Relaxed structures from a DFT study of these cases:
- Al on In's site with added F near the interface of amorphous HfO2 on amorphous In2O3
- Al on In's site near the interface of amorphous HfO2 on amorphous In2O3

They can include metastable forms and reference structures, such as a clean host or a free molecule. Learned potentials proposed many of the starting structures, and made any amorphous part.

A periodic cell (AlFHf40In51O158, charge -1), relaxed in r2SCAN:
251
Lattice="11 0 0 0 11 0 0 0 26.2338" pbc="T T T"
O 10.892 9.495 0.027
O 9.52 7.138 0.241
Hf 7.721 8.156 0.201
O 5.851 9.482 0.242
Hf 5.59 5.494 0.33
O 0.003 4.592 0.431
O 3.909 6.477 0.529
In 9.841 0.246 0.61
O 1.076 0.828 0.581
In 1.819 5.723 0.579
O 7.737 0.887 0.736
O 2.727 3.699 0.999
O 2.817 9.669 1.12
In 5.737 0.356 1.386
In 0.777 2.924 1.439
In 4.362 8.306 1.446
O 3.784 1.282 1.593
O 8.689 9.349 1.65
O 6.525 7.205 1.653
O 9.92 1.987 1.877
In 10.733 8.346 1.927
In 7.943 2.868 2.05
O 5.572 4.625 2.11
O 1.509 7.251 2.101
In 2.138 0.142 2.459
O 6.106 2.03 2.629
In 4.189 3.077 2.704
O 1.032 4.759 2.916
O 8.245 4.717 3.054
O 0.226 10.175 3.125
O 5.659 10.134 3.172
O 1.388 1.946 3.297
In 7.521 9.144 3.321
O 4.277 7.473 3.405
In 6.485 5.938 3.472
In 10.157 5.319 3.621
O 9.95 7.427 3.697
In 2.366 6.432 3.81
In 10.296 1.373 3.896
O 8.262 1.957 4.065
O 3.501 4.511 4.195
In 6.365 0.915 4.54
O 7.127 7.58 4.529
O 2.739 10.525 4.462
O 4.359 1.999 4.62
O 10.419 3.387 4.702
In 1.563 3.598 4.688
In 4.285 9.008 4.874
O 7.958 10.398 4.909
In 0.877 9.622 5.136
O 2.28 8.021 5.311
O 6.434 4.996 5.424
In 8.34 3.55 5.505
O 1.264 5.572 5.596
In 8.949 7.497 5.636
O 10.718 0.454 5.697
O 9.274 5.472 5.708
In 4.818 3.695 5.813
In 3.241 0.857 6.083
O 5.166 10.672 6.075
O 6.705 2.375 6.173
O 1.835 2.528 6.442
O 10.389 8.831 6.469
O 4.669 7.875 6.654
In 9.025 10.509 6.663
In 2.646 6.67 7.018
In 10.773 4.928 7.1
In 6.047 6.276 7.183
O 7.631 7.841 7.223
O 4.2 5.146 7.265
O 4.231 2.294 7.43
O 9.649 3.065 7.389
O 1.915 10.817 7.442
In 0.351 1.527 7.545
In 6.029 1.3 7.792
In 5.83 9.242 7.887
O 7.447 10.728 8.04
O 1.599 4.966 8.172
O 10.182 0.002 8.401
O 10.096 6.399 8.447
In 2.977 3.526 8.547
O 7.293 5.061 8.605
O 1.691 7.589 8.584
In 0.315 9.108 8.599
O 4.739 10.837 8.851
O 5.968 7.517 9.114
In 8.26 7.101 9.155
O 1.572 2.028 9.349
In 8.717 3.444 9.325
In 2.71 0.189 9.45
O 6.524 2.318 9.548
In 0.746 5.966 9.829
O 9.542 8.807 9.778
O 10.566 4.147 9.924
In 8.683 10.726 10.053
In 6.004 4.384 10.177
O 4.003 4.045 10.255
O 1.449 9.824 10.279
O 9.127 1.729 10.523
In 5.679 0.642 10.701
O 6.723 9.857 10.684
In 0.463 2.74 11.149
O 3.704 0.781 11.225
O 7.9 7.221 11.241
O 3.605 7.404 11.238
In 5.708 7.924 11.184
O 7.823 4.164 11.263
O 0.41 7.217 11.487
O 1.641 4.871 11.56
O 5.732 5.819 11.726
In 2.005 8.567 11.802
F 0.012 0.524 11.892
In 9.613 8.242 11.93
In 3.643 5.408 11.981
O 8.877 10.236 12.267
In 8.24 2.448 12.375
O 6.548 1.145 12.495
In 3.545 2.029 12.825
O 10.2 3.563 12.798
In 7.677 5.704 12.758
O 1.532 2.213 12.87
In 0.193 5.491 13.043
O 4.515 3.758 13.129
O 5.741 8.691 13.197
In 7.083 10.253 13.34
Al 10.239 10.897 13.332
O 9.467 6.672 13.436
O 10.934 9.192 13.414
O 3.012 9.053 13.535
O 9.231 1.386 13.925
O 7.222 3.505 14.111
O 3.967 6.11 14.194
Hf 0.179 2.581 14.446
O 1.242 4.266 14.502
O 3.787 0.942 14.554
O 6.736 6.016 14.591
O 0.383 0.485 14.67
O 0.873 6.742 14.678
Hf 4.44 8.118 14.74
In 2.189 10.527 14.692
Hf 5.391 4.365 14.834
O 8.591 9.156 14.857
O 6.876 0.378 15.19
Hf 10.473 8.136 15.17
Hf 2.371 5.589 15.537
Hf 7.956 2.243 15.564
O 9.693 3.55 15.626
O 1.175 9.046 15.789
O 3.542 3.9 15.906
O 6.044 8.396 15.906
O 3.777 9.817 16.084
Hf 4.913 0.634 16.22
O 5.887 2.656 16.225
O 9.274 6.542 16.288
Hf 7.17 6.886 16.423
O 3.3 7.252 16.371
O 0.991 2.222 16.472
O 9.141 0.887 16.578
Hf 8.08 10.131 16.551
O 5.685 5.417 16.719
O 10.081 9.549 17.002
Hf 9.416 4.729 17.216
O 8.013 3.267 17.431
O 1.672 5.061 17.374
Hf 2.289 8.643 17.379
Hf 0.031 0.752 17.466
O 6.221 10.719 17.503
O 3.648 1.202 17.646
Hf 2.54 3.141 17.596
O 7.864 8.407 17.773
Hf 6.229 4.028 17.984
O 1.475 10.455 18.03
O 0.668 7.542 18.11
O 7.651 5.644 18.23
O 4.366 3.491 18.526
O 10.581 4.465 18.779
Hf 9.955 8.65 18.842
O 8.446 10.438 18.857
O 1.469 1.742 18.957
O 10.061 1.589 19.058
O 3.213 9.093 19.215
Hf 6.558 9.705 19.156
Hf 1.19 5.864 19.336
Hf 2.915 0.213 19.397
O 5.838 7.865 19.384
O 2.112 3.939 19.635
O 3.133 6.29 19.575
O 9.061 7.21 19.907
O 4.968 10.788 19.926
Hf 0.228 2.978 20.136
O 6.124 4.488 20.068
Hf 7.152 6.416 20.175
O 10.476 9.94 20.286
Hf 8.925 0.63 20.46
Hf 4.062 3.719 20.498
Hf 4.021 7.689 20.504
O 7.198 1.831 20.611
O 0.493 7.474 20.626
O 3.647 1.757 20.799
O 7.17 10.276 21.093
O 0.273 4.958 21.18
O 1.919 10.789 21.23
O 8.413 5.168 21.301
O 9.575 2.522 21.352
O 5.485 6.657 21.499
Hf 5.615 0.821 21.55
Hf 0.851 9.129 21.74
Hf 7.438 3.521 21.839
Hf 9.893 6.566 21.831
O 1.082 2.513 22.008
O 3.184 4.749 21.988
O 7.802 7.633 21.99
O 2.786 8.089 22.043
O 5.363 2.893 22.153
O 9.319 0.156 22.403
O 10.018 8.553 22.648
O 4.255 10.958 22.741
Hf 2.463 1.095 22.836
Hf 8.048 9.581 22.894
Hf 1.31 4.484 23.02
O 6.465 4.8 23.221
O 0.657 6.5 23.203
Hf 10.231 1.831 23.292
Hf 6.489 6.821 23.356
O 6.785 0.343 23.541
O 8.2 2.79 23.512
Hf 4.439 4.417 23.61
O 6.17 8.85 23.648
O 0.807 0.636 23.831
O 3.001 2.841 23.829
O 1.166 9.067 23.827
O 9.216 6.308 23.888
O 10.744 3.704 24.015
O 4.561 6.458 23.952
Hf 2.635 7.331 24.004
O 2.496 5.251 24.513
Hf 5.039 10.325 24.54
Hf 10.484 7.892 24.683
O 8.604 9.049 24.812
O 3.14 0.443 24.879
O 3.539 8.929 24.905
O 9.369 1.165 25.03
Hf 7.438 1.799 25.109
In 9.409 4.81 25.365
O 6.889 6.579 25.411
O 4.983 3.905 25.508
O 5.488 1.154 25.591
O 1.294 7.395 25.611
Hf 1.806 10.088 25.58
In 3.551 2.258 25.884
O 7.841 3.633 26.198

A periodic cell (AlFHf40In51O158, net moment 1 μB), relaxed in r2SCAN:
251
Lattice="11 0 0 0 11 0 0 0 26.2338" pbc="T T T"
O 10.901 9.493 0.026
O 9.527 7.143 0.249
Hf 7.73 8.153 0.205
O 5.857 9.488 0.237
Hf 5.547 5.515 0.303
O 10.988 4.591 0.44
O 3.871 6.497 0.534
In 9.844 0.241 0.605
O 1.086 0.834 0.57
In 1.794 5.729 0.642
O 7.744 0.88 0.731
O 2.727 3.702 0.995
O 2.818 9.685 1.118
In 5.743 0.366 1.374
In 0.782 2.913 1.414
In 4.359 8.321 1.441
O 3.795 1.293 1.587
O 6.504 7.233 1.651
O 8.696 9.357 1.653
O 9.928 1.985 1.863
In 10.739 8.376 1.934
In 7.955 2.872 2.031
O 5.567 4.651 2.087
O 1.511 7.294 2.129
In 2.148 0.158 2.452
O 6.113 2.052 2.61
In 4.196 3.099 2.689
O 1.047 4.796 2.901
O 8.239 4.71 3.086
O 0.231 10.206 3.139
O 5.667 10.166 3.183
O 1.4 1.968 3.29
In 7.524 9.168 3.321
O 4.28 7.497 3.41
In 6.475 5.963 3.453
In 10.162 5.342 3.595
O 9.948 7.444 3.691
In 2.375 6.468 3.829
In 10.312 1.385 3.884
O 8.278 1.959 4.047
O 3.51 4.534 4.191
In 6.38 0.944 4.518
O 7.128 7.597 4.522
O 2.756 10.554 4.46
O 4.379 2.027 4.614
O 10.428 3.413 4.684
In 1.568 3.627 4.674
In 4.296 9.038 4.865
O 7.952 10.406 4.93
In 0.895 9.661 5.149
O 2.293 8.058 5.334
O 6.436 5.029 5.414
In 8.346 3.591 5.451
O 1.284 5.601 5.6
In 8.959 7.529 5.619
O 10.72 0.486 5.702
O 9.286 5.503 5.706
In 4.822 3.732 5.806
In 3.252 0.9 6.067
O 6.728 2.411 6.147
O 5.185 10.704 6.089
O 1.851 2.573 6.442
O 10.402 8.859 6.477
O 4.686 7.9 6.652
In 9.031 10.535 6.671
In 2.663 6.704 7.031
In 10.783 4.979 7.093
In 6.077 6.312 7.16
O 7.651 7.881 7.211
O 4.222 5.182 7.278
O 4.249 2.325 7.43
O 9.68 3.109 7.401
O 1.927 10.861 7.422
In 0.353 1.566 7.53
In 6.054 1.325 7.75
In 5.837 9.282 7.846
O 7.462 10.751 8.085
O 1.603 5.006 8.179
O 10.189 0.036 8.405
In 2.981 3.56 8.535
O 10.121 6.468 8.453
O 7.319 5.126 8.603
O 1.717 7.633 8.611
In 0.299 9.123 8.59
O 4.761 10.879 8.851
O 6.025 7.607 9.127
In 8.274 7.154 9.158
In 8.746 3.477 9.323
In 2.713 0.236 9.414
O 1.561 2.069 9.353
O 6.602 2.361 9.495
In 0.759 6.013 9.83
O 9.54 8.864 9.82
O 10.565 4.215 9.976
In 6.024 4.416 10.141
In 8.691 10.78 10.07
O 4.034 4.027 10.248
O 1.446 9.877 10.248
In 5.655 0.754 10.648
O 9.21 1.766 10.566
O 6.697 9.956 10.837
In 0.438 2.739 11.15
O 3.682 0.801 11.214
O 7.838 4.189 11.25
O 3.656 7.385 11.181
In 5.73 7.943 11.191
O 7.929 7.273 11.271
O 1.674 4.923 11.546
O 0.432 7.292 11.509
O 5.76 5.832 11.704
In 2.1 8.588 11.681
F 0.093 0.477 11.982
In 3.682 5.401 11.974
In 9.623 8.304 11.973
O 8.844 10.304 12.339
In 8.254 2.494 12.391
O 6.489 1.287 12.456
In 7.712 5.728 12.729
In 3.534 2.017 12.841
O 10.201 3.601 12.811
O 1.522 2.313 12.918
In 0.219 5.522 12.974
O 4.513 3.749 13.12
O 5.701 8.688 13.223
In 6.929 10.342 13.174
Al 10.228 10.934 13.39
O 9.524 6.661 13.465
O 2.943 9.022 13.505
O 10.733 9.212 13.589
O 9.277 1.435 13.937
O 7.242 3.473 14.132
O 3.98 6.093 14.199
O 3.783 0.876 14.528
Hf 0.155 2.612 14.473
O 1.144 4.403 14.541
O 6.764 5.998 14.536
O 0.954 6.783 14.735
Hf 4.405 8.096 14.743
In 2.156 10.462 14.719
O 0.394 0.493 14.757
Hf 5.436 4.334 14.811
O 6.908 0.292 15.132
O 8.352 8.691 15.104
Hf 10.339 8.024 15.235
Hf 7.954 2.202 15.588
Hf 2.45 5.536 15.595
O 9.66 3.514 15.665
O 1.167 8.828 15.751
O 3.541 3.835 15.882
O 5.896 8.304 16.013
O 3.72 9.785 16.076
Hf 4.903 0.607 16.205
O 5.886 2.595 16.199
O 9.355 6.448 16.344
Hf 7.221 6.924 16.335
O 3.302 7.216 16.403
O 9.148 0.814 16.539
O 0.975 2.277 16.479
Hf 8.048 10.072 16.549
O 5.728 5.377 16.655
O 10.082 9.47 16.929
Hf 9.389 4.665 17.286
Hf 0.046 0.75 17.415
O 1.735 5.04 17.418
Hf 2.308 8.572 17.447
O 7.988 3.182 17.477
O 6.214 10.679 17.473
O 3.663 1.179 17.636
Hf 2.549 3.106 17.629
O 7.844 8.366 17.819
O 1.513 10.437 17.879
Hf 6.225 4.017 17.97
O 7.652 5.619 18.207
O 0.674 7.523 18.168
O 4.372 3.48 18.523
O 10.611 4.423 18.794
Hf 9.925 8.614 18.819
O 8.453 10.413 18.817
O 1.483 1.69 18.94
O 10.079 1.554 19.029
Hf 6.553 9.68 19.154
O 3.184 9.06 19.256
Hf 2.922 0.179 19.395
Hf 1.201 5.828 19.384
O 5.831 7.856 19.433
O 3.146 6.263 19.595
O 2.123 3.889 19.656
O 9.104 7.151 19.898
O 4.967 10.767 19.904
Hf 0.244 2.931 20.143
O 6.135 4.473 20.053
Hf 7.167 6.394 20.165
O 10.492 9.886 20.249
Hf 8.929 0.606 20.434
Hf 4.081 3.695 20.505
O 7.207 1.803 20.599
Hf 4.037 7.642 20.558
O 0.538 7.414 20.69
O 3.656 1.724 20.783
O 7.182 10.252 21.067
O 0.283 4.912 21.196
O 1.921 10.761 21.216
O 9.586 2.485 21.332
O 8.414 5.143 21.301
Hf 5.622 0.794 21.542
O 5.501 6.602 21.523
Hf 0.859 9.096 21.748
Hf 7.445 3.493 21.833
Hf 9.904 6.532 21.846
O 1.087 2.47 22.012
O 3.196 4.726 21.985
O 7.814 7.616 21.964
O 5.371 2.867 22.137
O 2.802 8.053 22.084
O 9.338 0.119 22.369
O 10.028 8.525 22.648
O 4.261 10.923 22.724
Hf 2.476 1.066 22.834
Hf 8.057 9.556 22.883
Hf 1.322 4.449 23.039
O 6.483 4.758 23.234
Hf 10.241 1.788 23.28
O 0.627 6.444 23.253
Hf 6.544 6.779 23.368
O 6.79 0.316 23.511
O 8.22 2.753 23.493
Hf 4.451 4.402 23.612
O 6.183 8.815 23.639
O 0.821 0.59 23.829
O 3.002 2.822 23.821
O 1.173 9.027 23.838
O 9.167 6.29 23.883
O 10.753 3.658 24.022
O 4.606 6.428 24.002
Hf 2.653 7.302 24.046
O 2.52 5.227 24.506
Hf 5.053 10.3 24.53
Hf 10.489 7.868 24.693
O 8.607 9.029 24.802
O 3.157 0.429 24.866
O 3.549 8.915 24.921
O 9.371 1.114 25.006
Hf 7.448 1.777 25.098
In 9.414 4.779 25.343
O 6.905 6.563 25.43
O 4.984 3.89 25.513
O 5.5 1.139 25.568
O 1.294 7.368 25.631
Hf 1.81 10.087 25.569
In 3.556 2.249 25.877
O 7.869 3.595 26.179

A periodic cell (AlFHf40In51O158, net moment 1 μB), relaxed in r2SCAN:
251
Lattice="11 0 0 0 11 0 0 0 26.2338" pbc="T T T"
O 10.888 9.488 0.021
Hf 7.72 8.14 0.212
Hf 5.595 5.477 0.335
O 9.523 7.134 0.252
O 5.845 9.467 0.252
O -0.001 4.582 0.432
O 3.908 6.455 0.521
In 9.839 0.235 0.624
O 1.073 0.826 0.579
In 1.819 5.707 0.578
O 7.735 0.877 0.745
O 2.726 3.688 1
O 2.806 9.67 1.117
In 5.734 0.344 1.391
In 0.775 2.914 1.434
In 4.336 8.29 1.423
O 3.785 1.275 1.596
O 6.523 7.18 1.647
O 8.683 9.34 1.657
O 9.917 1.983 1.884
In 10.735 8.33 1.913
In 7.939 2.86 2.054
O 5.574 4.611 2.116
O 1.52 7.247 2.089
In 2.134 0.142 2.456
O 6.104 2.02 2.636
In 4.187 3.068 2.709
O 1.03 4.757 2.917
O 8.243 4.704 3.079
O 0.216 10.175 3.1
O 5.651 10.143 3.198
O 1.388 1.947 3.299
In 7.515 9.158 3.328
O 4.274 7.471 3.392
In 6.478 5.937 3.471
In 10.157 5.322 3.621
O 9.988 7.435 3.715
In 2.365 6.427 3.801
In 10.299 1.387 3.905
O 8.263 1.954 4.075
O 3.503 4.505 4.198
In 6.359 0.92 4.546
O 7.141 7.576 4.517
O 2.718 10.531 4.475
O 4.357 1.99 4.635
O 10.422 3.394 4.724
In 1.565 3.598 4.688
In 4.266 9.012 4.852
O 7.935 10.398 4.933
In 0.844 9.598 5.089
O 2.267 8.023 5.295
O 6.424 5 5.428
In 8.328 3.564 5.49
O 1.272 5.574 5.595
In 8.952 7.505 5.637
O 10.729 0.455 5.698
O 9.264 5.48 5.704
In 4.812 3.695 5.819
In 3.224 0.856 6.097
O 5.147 10.662 6.103
O 6.705 2.379 6.18
O 1.838 2.541 6.456
O 10.384 8.848 6.473
O 4.654 7.863 6.632
In 9.024 10.529 6.666
In 2.644 6.681 7.007
In 10.771 4.939 7.08
In 6.046 6.284 7.179
O 7.616 7.852 7.209
O 4.2 5.148 7.279
O 4.225 2.293 7.446
O 9.657 3.083 7.415
O 1.91 10.849 7.502
In 0.348 1.554 7.553
In 6.03 1.314 7.802
In 5.804 9.263 7.832
O 7.442 10.733 8.065
O 1.59 4.979 8.171
O 10.175 0.036 8.401
O 10.092 6.424 8.416
In 2.986 3.554 8.55
O 7.293 5.095 8.621
O 1.698 7.622 8.576
In 0.336 9.158 8.58
O 4.748 10.848 8.894
In 8.262 7.133 9.14
O 5.972 7.587 9.114
In 8.728 3.466 9.343
O 1.571 2.073 9.395
In 2.706 0.221 9.483
O 6.54 2.341 9.553
In 0.739 6.014 9.794
O 9.551 8.836 9.764
O 10.538 4.221 9.98
In 8.682 10.757 10.036
In 6.013 4.405 10.182
O 4.016 4.05 10.267
O 1.421 9.864 10.31
O 9.135 1.747 10.548
In 5.677 0.683 10.703
O 6.745 9.913 10.823
In 0.521 2.838 11.171
O 7.911 7.265 11.234
O 3.59 7.417 11.238
In 5.692 7.961 11.174
O 3.695 0.794 11.265
O 7.822 4.193 11.294
O 1.647 4.875 11.529
O 0.413 7.219 11.487
O 5.733 5.861 11.711
In 2.001 8.591 11.81
In 9.628 8.284 11.905
F 0.154 0.685 12.025
In 3.65 5.42 11.975
O 8.95 10.304 12.249
In 8.25 2.471 12.389
O 6.514 1.206 12.517
In 7.663 5.769 12.745
O 10.228 3.561 12.813
In 3.672 2.011 12.883
O 1.638 2.393 13.021
In 0.167 5.513 12.974
O 4.563 3.783 13.121
O 5.765 8.684 13.206
In 7.095 10.275 13.267
Al 10.28 10.901 13.348
O 9.475 6.72 13.437
O 10.981 9.192 13.394
O 3.032 9.04 13.543
O 9.267 1.409 13.944
O 7.243 3.491 14.146
O 3.987 6.111 14.192
O 1.306 4.248 14.365
Hf 0.117 2.548 14.505
O 3.796 0.894 14.578
O 6.747 6.011 14.598
O 0.409 0.476 14.697
O 0.834 6.596 14.735
Hf 4.472 8.115 14.733
In 2.198 10.477 14.736
Hf 5.426 4.355 14.843
O 8.632 9.186 14.809
O 6.895 0.367 15.174
Hf 10.44 8.105 15.158
Hf 7.945 2.222 15.588
O 9.716 3.572 15.642
Hf 2.432 5.579 15.565
O 1.187 8.932 15.755
O 3.541 3.869 15.88
O 6.078 8.402 15.9
O 3.788 9.784 16.104
Hf 4.929 0.608 16.241
O 5.892 2.634 16.24
O 9.26 6.542 16.287
Hf 7.162 6.872 16.445
O 3.329 7.222 16.38
O 0.975 2.238 16.478
Hf 8.093 10.11 16.53
O 9.162 0.87 16.572
O 5.686 5.396 16.726
O 10.089 9.501 16.97
Hf 9.41 4.736 17.244
O 8.024 3.253 17.438
O 1.694 5.036 17.369
Hf 2.287 8.601 17.392
Hf 0.04 0.747 17.482
O 6.251 10.713 17.504
Hf 2.547 3.115 17.616
O 3.66 1.191 17.651
O 7.869 8.395 17.765
Hf 6.237 4.012 18.002
O 1.507 10.445 17.957
O 0.671 7.514 18.12
O 7.654 5.63 18.239
O 4.369 3.488 18.523
O 10.593 4.456 18.779
Hf 9.951 8.631 18.838
O 8.474 10.413 18.848
O 1.471 1.714 18.951
O 10.063 1.582 19.062
O 3.192 9.072 19.221
Hf 6.577 9.683 19.154
Hf 2.924 0.184 19.4
Hf 1.197 5.845 19.355
O 5.843 7.848 19.374
O 2.118 3.913 19.634
O 3.138 6.279 19.57
O 9.056 7.205 19.91
O 4.973 10.749 19.922
Hf 0.232 2.96 20.148
O 6.127 4.47 20.074
Hf 7.151 6.403 20.199
O 10.503 9.923 20.266
Hf 8.929 0.612 20.462
Hf 4.072 3.694 20.505
Hf 4.027 7.674 20.509
O 7.203 1.811 20.607
O 0.497 7.445 20.634
O 3.661 1.73 20.783
O 7.186 10.254 21.083
O 0.281 4.932 21.181
O 1.926 10.771 21.225
O 8.424 5.144 21.295
O 9.579 2.501 21.358
O 5.486 6.648 21.501
Hf 5.622 0.796 21.551
Hf 0.857 9.108 21.739
Hf 7.445 3.5 21.844
Hf 9.897 6.545 21.839
O 1.089 2.489 22.006
O 3.191 4.728 21.983
O 7.803 7.606 21.997
O 2.788 8.072 22.043
O 5.367 2.868 22.152
O 9.329 0.131 22.399
O 10.02 8.534 22.643
O 4.256 10.939 22.738
Hf 2.468 1.076 22.838
Hf 8.051 9.562 22.898
Hf 1.317 4.462 23.027
O 6.465 4.787 23.21
O 0.661 6.476 23.203
Hf 10.233 1.806 23.301
Hf 6.487 6.808 23.371
O 6.787 0.329 23.53
O 8.206 2.777 23.52
Hf 4.442 4.402 23.613
O 6.167 8.838 23.643
O 0.813 0.614 23.836
O 3 2.828 23.826
O 1.166 9.049 23.825
O 9.223 6.288 23.893
O 10.752 3.678 24.017
O 4.561 6.443 23.951
Hf 2.634 7.316 24.008
O 2.502 5.234 24.513
Hf 5.038 10.31 24.541
Hf 10.484 7.877 24.686
O 8.598 9.024 24.81
O 3.144 0.433 24.876
O 3.537 8.916 24.911
O 9.366 1.138 25.032
Hf 7.437 1.783 25.116
In 9.41 4.783 25.36
O 6.894 6.561 25.412
O 4.99 3.887 25.507
O 5.491 1.134 25.591
O 1.29 7.375 25.61
Hf 1.798 10.086 25.573
In 3.553 2.247 25.885
O 7.841 3.618 26.203

A periodic cell (AlFHf40In51O158, net moment 1 μB), relaxed in r2SCAN:
251
Lattice="11 0 0 0 11 0 0 0 26.2338" pbc="T T T"
O 10.921 9.535 0.045
Hf 5.446 5.589 0.244
Hf 7.738 8.23 0.208
O 5.871 9.558 0.219
O 9.518 7.196 0.252
O 10.964 4.647 0.488
In 9.836 0.278 0.599
O 1.1 0.883 0.573
O 3.826 6.615 0.611
O 7.74 0.938 0.736
In 1.749 5.819 0.756
O 2.719 3.778 0.993
O 2.848 9.743 1.122
In 5.742 0.44 1.363
In 0.79 2.944 1.391
In 4.414 8.426 1.539
O 3.796 1.37 1.579
O 8.716 9.442 1.65
O 9.937 2.027 1.848
O 6.537 7.432 1.761
In 7.968 2.924 2.019
O 5.559 4.76 2.043
In 10.713 8.476 1.989
O 1.48 7.414 2.21
In 2.168 0.21 2.458
O 6.115 2.134 2.607
In 4.196 3.196 2.662
O 1.072 4.908 2.914
O 8.225 4.758 3.09
O 5.654 10.194 3.124
O 0.247 10.281 3.191
O 1.412 2.034 3.29
In 7.484 9.137 3.284
In 6.472 6.019 3.454
O 4.286 7.577 3.498
In 10.153 5.389 3.573
O 9.819 7.473 3.658
In 10.324 1.421 3.861
In 2.389 6.564 3.88
O 8.295 2.002 4.037
O 3.521 4.631 4.189
O 2.792 10.588 4.438
In 6.394 0.99 4.482
O 4.343 2.131 4.56
O 10.444 3.473 4.64
O 7.052 7.648 4.609
In 1.587 3.699 4.667
O 7.971 10.422 4.852
In 4.37 9.111 4.973
In 0.964 9.763 5.229
O 6.465 5.069 5.408
O 2.336 8.126 5.436
In 8.366 3.62 5.453
In 8.911 7.546 5.622
O 10.7 0.54 5.699
O 1.318 5.656 5.651
In 4.855 3.77 5.783
O 9.314 5.533 5.75
In 3.265 0.99 6.003
O 5.2 10.868 5.991
O 6.731 2.45 6.139
O 10.39 8.864 6.427
O 1.819 2.684 6.487
In 9.016 10.568 6.605
O 4.74 8.01 6.791
In 2.766 6.744 7.041
In 10.823 4.984 7.118
In 6.093 6.327 7.148
O 4.247 5.207 7.253
O 7.688 7.844 7.321
O 1.937 10.906 7.292
O 4.253 2.367 7.394
O 9.695 3.095 7.358
In 0.342 1.541 7.518
In 6.015 1.277 7.689
O 7.483 10.769 8.016
O 1.666 5.134 8.227
In 5.961 9.194 8.207
O 10.209 10.935 8.387
In 2.948 3.546 8.491
O 10.244 6.58 8.463
In 0.067 8.89 8.529
O 7.369 5.01 8.577
O 1.769 7.664 8.687
O 4.704 10.855 8.769
In 8.275 6.98 9.209
O 5.974 7.3 9.174
In 2.677 0.164 9.328
O 1.552 2.014 9.32
In 8.689 3.356 9.271
O 6.558 2.255 9.495
O 10.544 4.148 9.832
In 0.748 5.901 9.938
O 9.46 8.765 9.852
O 1.557 9.572 10.041
In 8.688 10.712 10.031
In 6.003 4.353 10.119
O 3.997 3.997 10.216
O 6.638 9.732 10.386
O 9.235 1.699 10.527
In 5.636 0.572 10.637
In 0.368 2.693 11.098
O 3.645 0.674 11.171
O 7.815 4.08 11.216
O 3.596 7.307 11.239
In 5.712 7.793 11.229
O 7.885 7.119 11.281
O 0.399 7.211 11.515
O 1.615 4.817 11.591
F 0.089 0.227 11.793
O 5.727 5.697 11.759
In 2.024 8.507 11.793
In 3.638 5.306 11.99
In 9.562 8.177 11.99
O 8.814 10.184 12.242
O 6.567 1.005 12.404
In 8.205 2.378 12.351
In 3.457 1.942 12.775
O 1.438 2.13 12.787
O 10.167 3.535 12.776
In 7.687 5.56 12.785
O 4.451 3.652 13.144
In 0.176 5.436 13.096
O 5.716 8.674 13.166
Al 10.242 10.835 13.283
In 7.088 10.192 13.429
O 9.444 6.584 13.451
O 2.982 9.023 13.518
O 10.86 9.12 13.456
O 9.24 1.329 13.871
O 7.207 3.444 14.058
O 3.955 6.055 14.191
Hf 0.159 2.529 14.435
O 3.768 0.907 14.532
O 1.266 4.191 14.48
O 0.386 0.444 14.604
O 6.732 5.946 14.598
O 0.838 6.682 14.727
Hf 4.41 8.073 14.741
In 2.179 10.486 14.714
Hf 5.356 4.314 14.83
O 8.544 9.097 14.892
O 6.874 0.367 15.194
Hf 10.459 8.102 15.224
Hf 7.953 2.226 15.558
O 9.68 3.527 15.602
Hf 2.357 5.542 15.55
O 1.172 9.008 15.806
O 3.533 3.861 15.917
O 6.009 8.347 15.877
O 3.771 9.782 16.075
Hf 4.894 0.613 16.214
O 5.884 2.634 16.203
O 9.263 6.516 16.3
Hf 7.156 6.857 16.418
O 3.282 7.219 16.357
O 0.977 2.169 16.46
O 9.153 0.869 16.553
Hf 8.076 10.117 16.578
O 5.665 5.388 16.716
O 10.071 9.515 17.013
Hf 9.407 4.703 17.218
O 8 3.245 17.415
O 1.656 5.023 17.377
Hf 2.292 8.608 17.405
Hf 0.027 0.725 17.493
O 6.204 10.692 17.493
O 3.633 1.172 17.636
Hf 2.529 3.102 17.605
O 7.822 8.387 17.773
Hf 6.219 4.014 17.988
O 1.48 10.423 18.035
O 0.664 7.518 18.117
O 7.642 5.622 18.229
O 4.361 3.456 18.523
O 10.568 4.45 18.781
O 8.438 10.423 18.849
Hf 9.963 8.63 18.87
O 1.458 1.714 18.959
O 10.048 1.586 19.053
O 3.211 9.064 19.244
Hf 6.544 9.689 19.162
Hf 2.913 0.184 19.415
Hf 1.182 5.845 19.35
O 5.822 7.853 19.427
O 2.105 3.917 19.632
O 3.126 6.278 19.576
O 9.053 7.193 19.906
O 4.966 10.789 19.917
Hf 0.222 2.967 20.141
O 6.104 4.495 20.064
Hf 7.14 6.41 20.191
O 10.476 9.935 20.29
Hf 8.912 0.627 20.457
Hf 4.056 3.702 20.495
O 7.193 1.832 20.599
O 0.484 7.474 20.635
Hf 4.014 7.652 20.55
O 3.633 1.742 20.808
O 7.17 10.274 21.084
O 0.274 4.959 21.178
O 1.919 10.768 21.238
O 9.572 2.52 21.344
O 8.403 5.168 21.315
Hf 5.615 0.814 21.552
O 5.485 6.645 21.567
Hf 7.436 3.514 21.84
Hf 9.878 6.571 21.847
Hf 0.852 9.117 21.767
O 1.075 2.509 22.012
O 3.19 4.759 21.968
O 7.806 7.64 21.981
O 5.362 2.894 22.142
O 2.774 8.044 22.088
O 9.321 0.16 22.394
O 10.016 8.558 22.66
O 4.254 10.943 22.729
Hf 2.475 1.097 22.833
Hf 8.047 9.589 22.894
Hf 1.308 4.493 23.025
O 6.481 4.784 23.249
O 0.591 6.482 23.246
Hf 10.24 1.828 23.285
Hf 6.567 6.8 23.405
O 6.781 0.344 23.515
O 8.219 2.786 23.496
Hf 4.438 4.433 23.591
O 6.196 8.836 23.673
O 0.818 0.623 23.828
O 2.998 2.856 23.817
O 9.118 6.336 23.895
O 1.168 9.049 23.858
O 10.753 3.702 24.035
O 4.633 6.442 24.102
Hf 2.65 7.331 24.07
O 2.523 5.265 24.466
Hf 5.056 10.335 24.541
Hf 10.482 7.909 24.71
O 8.627 9.099 24.819
O 3.156 0.47 24.867
O 3.545 8.954 24.913
O 9.372 1.155 25.011
Hf 7.447 1.821 25.1
In 9.415 4.827 25.354
O 4.954 3.932 25.508
O 6.891 6.62 25.499
O 5.494 1.196 25.558
O 1.282 7.372 25.643
Hf 1.824 10.125 25.579
In 3.539 2.294 25.871
O 7.885 3.623 26.17
